First-principles data

## Fe2Co (I4/mmm), Co-site Ni (Ni_Co), on 1 of 9 sublattice sites
r²SCAN results
substitutional energy: 0.46 eV

## rock-salt InAs (Fm-3m), Cd substituting for In, 1 in 16
r²SCAN results
remark: doubtful: this method may have relaxed the cell to another structure than the given one
substitutional energy: 0.36 eV

## Co2AlGe (P4/mmm), Si substituting for Ge, 1 in 8
DFT-LDA results
remark: doubtful: it includes the strain energy of another functional's geometry
substitutional energy: -0.86 eV

## Pt4S3Se3Te2 (P1), Te-site As (As_Te) (site 1 of 2), on 1 of 4 sublattice sites
vdW-DF results
remark: doubtful: it includes the strain energy of another functional's geometry
substitutional energy: 0.48 eV

## Mg3Ge2 (P43212), Ge-site In (In_Ge), on 1 of 16 sublattice sites
r²SCAN-L results
remark: doubtful: it includes the strain energy of another functional's geometry
substitutional energy: 0.27 eV

## Mg3Zn5S5Te3 (P3m1), Zn-site Ga (Ga_Zn) (site 5 of 5), on 1 of 15 sublattice sites
r²SCAN results
substitutional energy: 1.28 eV

## La2Cu2Ga (C2/m), Cu-site Au (Au_Cu), on 1 of 14 sublattice sites
r²SCAN results
substitutional energy: -1.08 eV

## Ag2HgGeSe3Te (Cm), Ag-site Cu (Cu_Ag), on 1 of 8 sublattice sites
PET-OMat-S (machine-learned potential) results
substitutional energy: -0.05 eV

## Ir$_{3}$Ca$_{5}$O$_{12}$ (P-62m), substitutional bismuth on the iridium site, 1 in 6
DFT-LDA results
remark: doubtful: it includes the strain energy of another functional's geometry
substitutional energy: 0.25 eV

## Sn2As2Te5 (P-3m1), S substituting for Te (next to 3 As), 1 in 20
HSE results
remark: doubtful: it includes the strain energy of another functional's geometry
substitutional energy: -0.01 eV

## Rh2CoAl4 (P4/mmm), Ir substituting for Rh (site 1 of 2), 1 in 8
HSE results
substitutional energy: 0.11 eV

## PdNiAu2Sn4 (P2/m), Sn-site Ge (Ge_Sn) (6-fold site), on 1 of 16 sublattice sites
GGA-PBEsol results
substitutional energy: 0.40 eV

## Ca5Ge3 (I4/mcm), Ge-site Pb (Pb_Ge) (8-fold site), on 1 of 12 sublattice sites
PET-MAD-S 1.6 (machine-learned potential) results
substitutional energy: -0.27 eV

## Ba2Ag4Ga3Al (C222), Ag-site In (In_Ag) (site 1 of 3), on 1 of 12 sublattice sites
rev-vdW-DF2 results
remark: doubtful: it includes the strain energy of another functional's geometry
substitutional energy: -0.48 eV

## rock-salt ZrC (Fm-3m), Co substituting for Zr, 1 in 16
r²SCAN results
substitutional energy: 5.99 eV

## TiRu2Ni2Al3 (Cm), Ti-site Sc (Sc_Ti), on 1 of 4 sublattice sites
rMS-RPBEl results
remark: doubtful: it includes the strain energy of another functional's geometry
substitutional energy: 0.40 eV

## Ag3SiTe4 (I-42m), Ga substituting for Si, 1 in 5
r²SCAN results
substitutional energy: -0.46 eV

## Ni3Sb (Pm-3n), Sb-site Pb (Pb_Sb), on 1 of 8 sublattice sites
HSE results
substitutional energy: 1.47 eV

## Ga4Al2N3P3 (P2), P-site Sn (Sn_P) (next to 4 Ga), on 1 of 6 sublattice sites
GGA-PBEsol results
substitutional energy: 2.52 eV

## TiNb2Mo5 (I4/mmm), Ti-site Ta (Ta_Ti), on 1 of 4 sublattice sites
r²SCAN results
substitutional energy: -0.22 eV

## Sc3InAl2N6 (Pm), Sc-site Ti (Ti_Sc) (site 2 of 3), on 1 of 6 sublattice sites
r²SCAN results
substitutional energy: 1.23 eV

## Ca2CoNiN2 (Pmmm), Co-site Ir (Ir_Co), on 1 of 4 sublattice sites
r²SCAN results
remark: doubtful: the cells may be in different spin or electronic states, so their differences needn't come from the stated change
substitutional energy: -0.95 eV

## CaMg14Hf (P-6m2), Mg-site Li (Li_Mg) (next to 2 Ca and 10 Mg), on 1 of 28 sublattice sites
PET-OMAD-S (machine-learned potential) results
substitutional energy: 0.00 eV

## MgHg2Zn2Te5 (I-4m2), Mg-site Al (Al_Mg), on 1 of 5 sublattice sites
r²SCAN results
remark: doubtful
substitutional energy: 1.75 eV

## MgLa3In12 (P4/mmm), Sr substituting for La (site 1 of 2), 1 in 6
PET-OMat-S (machine-learned potential) results
substitutional energy: 0.75 eV

## Mg5Rh6P (C2/m), Rh-site Ni (Ni_Rh) (13-fold site), on 1 of 12 sublattice sites
GGA-PBEsol results
substitutional energy: 0.46 eV

## La3ScO6 (Cmc21), O-site P (P_O) (site 1 of 4), on 1 of 24 sublattice sites
HSE results
substitutional energy: 6.88 eV

## Hf2Si (dihafnium silicide) (I4/mcm), Hf-site W (W_Hf), on 1 of 16 sublattice sites
GGA-PBEsol results
substitutional energy: 0.88 eV

## RuNiGaAl (Pmmm), Al-site Si (Si_Al), on 1 of 8 sublattice sites
PET-OMat-S (machine-learned potential) results
substitutional energy: 0.54 eV

## ilmenite-type calcium metastannate, Ca-site Cu (Cu_Ca), on 1 of 8 sublattice sites
r²SCAN+rVV10 results
remark: doubtful: the run may have ended in a false, metastable or unconverged electronic or spin state
substitutional energy: 6.69 eV

## C15 ZrCo2, Zr-site Hf (Hf_Zr), on 1 of 8 sublattice sites
r²SCAN+rVV10 results
substitutional energy: -0.14 eV

## CoNi5Ge2 (Pbam), Zn substituting for Ge, 1 in 8
GGA-PBEsol results
substitutional energy: 0.94 eV